Experiment gives BaMgF4 (Cmc21) a density of 4.539 g/cm³ (orthorhombic, 293 K, X-ray density). With r2SCAN+rVV10, we obtain for orthorhombic barium magnesium tetrafluoride in Cmc21 a ρ_calc of 4.65 g/cc, an energy relative to the most stable decomposition products of 8 meV per atom and a cohesive energy (E_coh) of 5.32 eV atom⁻¹.
Calculations on rhombohedral Ni2Ge3O8 in R-3m with r2SCAN+U yield a ρ_calc of 5.48 g/cc and an energy relative to the most stable decomposition products of 103 meV per atom.
Calculations on cubic AuIn in Pm-3m with r²SCAN yield a ρ_calc of 12.51 g/cc, an energy relative to the most stable decomposition products of 179 meV per atom, a cohesive energy (E_coh) of 3.01 eV atom⁻¹ and an electronic density of states at the Fermi level N(E_F) of 0.39 per eV per atom.
Experimentally, LiMnO2 (Pmmn) has a density of 4.2 g/cm³ (orthorhombic). With r2SCAN+U, we obtain for orthorhombic lithium manganese dioxide in Pmmn a ρ_calc of 4.23 g/cc and an energy relative to the most stable decomposition products of 10 meV per atom.